At the r²SCAN level, AuSbAs (P2_13, no. 198) shows a CIELAB lightness of 82, an a* value of 1, a colour coordinate b* of 1 and a chroma C* of 1.
According to r²SCAN, CaNiCuSi (R3m) has a CIELAB lightness of 76, an a* value of 5, a colour coordinate b* of 11 and a chroma C* of 12.
According to r²SCAN, Y2AgGa9 (P4/mmm, no. 123) has a CIELAB lightness of 88, an a* value of -1, a colour coordinate b* of -1 and a chroma C* of 1.
At the r²SCAN level, NiAuZn (Cm, no. 8) shows a CIELAB lightness of 79, an a* value of 2, a colour coordinate b* of 1 and a chroma C* of 2.
According to r²SCAN, Mg8NiAu2 (C2/m, no. 12) has a CIELAB lightness of 90, an a* value of -3, a colour coordinate b* of 2 and a chroma C* of 4.
At the r²SCAN level, Ti2Zn5Si (Pbam, no. 55) shows a CIELAB lightness of 76, an a* value of -2, a colour coordinate b* of 3 and a chroma C* of 4.
At the r²SCAN level, ScZr2Pd2 (P4/mbm, no. 127) shows a CIELAB lightness of 80, an a* value of 0.00, a colour coordinate b* of 14 and a chroma C* of 14.
At the r²SCAN+rVV10 level, BaHfSe3 (C222_1, no. 20) shows a CIELAB lightness of 59, an a* value of -1, a colour coordinate b* of -8 and a chroma C* of 9.
According to r²SCAN, Sr2ZnSi (P21/m) has a CIELAB lightness of 74, an a* value of 2, a colour coordinate b* of 6 and a chroma C* of 7.
At the r²SCAN level, Pu3Pb (Pm-3m, no. 221) shows a CIELAB lightness of 81, an a* value of -3, a colour coordinate b* of 6 and a chroma C* of 7.
According to r²SCAN, PdSn4 (P4/nbm, no. 125) has a CIELAB lightness of 89, an a* value of -1, a colour coordinate b* of 3 and a chroma C* of 3.
According to r²SCAN, YScAl2 (P4/mmm, no. 123) has a CIELAB lightness of 82, an a* value of -2, a colour coordinate b* of 4 and a chroma C* of 5.
According to r²SCAN, ZrCuGa (P6_3/mmc, no. 194) has a CIELAB lightness of 77, an a* value of 2, a colour coordinate b* of 3 and a chroma C* of 4.
At the r²SCAN level, Li2CuSn (F-43m) shows a CIELAB lightness of 67, an a* value of 53, a colour coordinate b* of 22 and a chroma C* of 58.
At the r²SCAN level, Ba3PdPt (C2/m, no. 12) shows a CIELAB lightness of 67, an a* value of -2, a colour coordinate b* of 3 and a chroma C* of 3.
At the r²SCAN level, Er2Ni12As7 (P-6, no. 174) shows a CIELAB lightness of 74, an a* value of 2, a colour coordinate b* of 7 and a chroma C* of 7.